DFT results

When CaLaMg2Co (#123) is calculated with r²SCAN, the quadrupole coupling size (La) is 42.3 MHz, the highest NQR line (La) is 9.06 MHz, the field gradient Vzz (Mg) is -2.85 ×10²¹ V/m², the field gradient's asymmetry (Mg) is 0.21, the quadrupole coupling size (Mg) is 13.7 MHz and the highest NQR line (Mg) is 4.07 MHz.

We ran r²SCAN on KBaGdMo3O12 (C2) and found that its quadrupole coupling size (Ba) is 39.7 MHz and its highest NQR line (Ba) is 22.4 MHz.

We ran r²SCAN on Al2GeS4 (#66) and found that its quadrupole coupling size (Ge) is 8.40 MHz and its highest NQR line (Ge) is 1.35 MHz.

When BaAg2ZnGa (#44) is calculated with r²SCAN, the quadrupole coupling size (Zn) is 6.52 MHz, the highest NQR line (Zn) is 1.90 MHz, the field gradient Vzz (Ga) is 3.26 ×10²¹ V/m², the field gradient's asymmetry (Ga) is 0.98, the quadrupole coupling size (Ga) is 13.5 MHz and the highest NQR line (Ga) is 7.74 MHz.

We ran r2SCAN+U on InVSbO6 (#15) and found that its quadrupole coupling size (V) is 8.58 MHz, its highest NQR line (V) is 1.84 MHz, its field gradient Vzz (Sb) is -7.52 ×10²¹ V/m², its field gradient's asymmetry (Sb) is 0.71, its quadrupole coupling size (Sb) is 98.7 MHz and its highest NQR line (Sb) is 27.4 MHz.

We ran r²SCAN on SrSc2Pt3 (#123) and found that its quadrupole coupling size (Sc) is 6.11 MHz and its highest NQR line (Sc) is 1.31 MHz.

We ran r²SCAN on CaAuGaAl2 (#107) and found that its quadrupole coupling size (Ga) is 7.79 MHz, its highest NQR line (Ga) is 3.89 MHz, its field gradient Vzz (Al) is -0.93 ×10²¹ V/m², its field gradient's asymmetry (Al) is 0.04, its quadrupole coupling size (Al) is 3.31 MHz and its highest NQR line (Al) is 0.994 MHz.

When La2CuAgAs2O2 (P-4m2) is calculated with r²SCAN, the quadrupole coupling size (Cu) is 5.07 MHz, the highest NQR line (Cu) is 2.54 MHz, the field gradient Vzz (Ag) is 2.23 ×10²¹ V/m², the field gradient's asymmetry (Ag) is 0.00, the field gradient Vzz (As) is 2.17 ×10²¹ V/m² and the field gradient's asymmetry (As) is 0.03.

When SrThAs2 (R-3m) is calculated with r2SCAN+rVV10, the quadrupole coupling size (Th) is 472 MHz, the highest NQR line (Th) is 142 MHz, the field gradient Vzz (As) is 1.11 ×10²¹ V/m², the field gradient's asymmetry (As) is 0.00, the quadrupole coupling size (As) is 8.34 MHz and the highest NQR line (As) is 4.17 MHz.

When Sr2Ni4ZnGe3 (#115) is calculated with r²SCAN, the quadrupole coupling size (Zn) is 9.63 MHz and the highest NQR line (Zn) is 2.89 MHz.

When BaNi2In3 (#63) is calculated with r²SCAN, the quadrupole coupling size (Ni) is 4.89 MHz and the highest NQR line (Ni) is 2.46 MHz.

When MnPd2Sn4 (#166) is calculated with r²SCAN, the quadrupole coupling size (Pd) is 20.5 MHz and the highest NQR line (Pd) is 6.14 MHz.